First-principles data

Crystal	Symmetry	Method	Calculated band gap [eV]
cubic Na<sub>3</sub>TeF	No. 221	PBEsol+D3(BJ)	2.5
tetragonal PbZnSe<sub>2</sub>	No. 122	GW (G0W0 from r²SCAN)	1.6